First-principles data

WMoN2 (P3m1), under -2% of biaxial strain in the (0001) plane; PBE; a: 2.804 Å; c-axis length: 11.63 Å
ScTaO4 (scandium tantalate) (No. 12), (0 0 1) facet, 13.0 Å thin film; PBEsol; electron affinity: 3.22 eV
Nb2 Pd1 S6, neutral Nb-site vacancy (V_Nb) in a sheet, 27-atom simulation cell; r2SCAN (remark: doubtful); work function φ: 5.28 eV
Ge4 N8 Si1 Sn1 (No. 6); PBEsol; electron band mass: 0.26 m_0
Nb1 O4 W1 (No. 187), biaxially strained by +1.5% in the (0001) plane; PBE+D3(BJ); a: 2.935 Å; c-axis length: 9.794 Å
Al3 As3 Ga1 P1(0 1 0) (No. 8), 8.0 Å thin film; PBEsol+D3(BJ); electron affinity: 4.16 eV
C1 Ge1 Si2 (No. 156); PBEsol; formation energy from the elements: 0.36 eV/atom
w-aluminum nitride(10-10), 13.5 Å thin film; rVV10 (remark: doubtful: it includes the strain energy of another functional's geometry); γ_surf: 2.44 J/m²
H4 Mg1 O4 Zn1 (No. 10), two-dimensional crystal, 1-layer-thick film; PBE+D3(BJ); cleavage energy: 0.58 J/m²
CuNiS2 (P3m1); PBE; D(E) averaged from about 0.4 eV below to about 0.4 eV above E_F: 0.515 states/eV per atom
Ge1 O4 Sn1(0 0 1) (No. 113), 18.3 Å thin film; PBEsol; γ_surf: 2.35 J/m²
Mo1 Na1 O2(11-20) (No. 166), 4.2 Å thin film; r2SCAN (remark: doubtful: it includes the strain energy of another functional's geometry); γ_surf: 1.44 J/m²